Compound; Space group; Functional; Exfoliation energy [meV/Å²]
NbWSeS3; Pm; r²SCAN+rVV10; 24.72